Calculated properties

* a free-standing (100) film of 6 cation layers cut from polar orthorhombic (Pca21) HfO2, polar axis c, at +3% biaxial strain, bare: r²SCAN+rVV10 (remark: not checked against measurements) normal stress along the film's 5.17 Å in-plane cell edge for bulk material under identical strain (compression negative) 13.59 GPa, bulk stress σ_yy at the same strain (y in-plane and perpendicular to the 5.17 Å cell edge, tension positive) 14.01 GPa, bulk shear stress magnitude τ at the same strain (in-plane, along the 5.17 Å cell edge) 0.01 GPa